DFT results

BaGe2 (Pnma), temperature: 900 by scattering in proportion to the density of states in r²SCAN → Seebeck coefficient S at 900 K and zero doping for a scattering rate proportional to the density of states 142 μV/K